Computed values

Compound, Symmetry, Functional, Formation energy from the elements [eV per atom]
Mg3SnSTeSe2, Cm, PBEsol, -0.95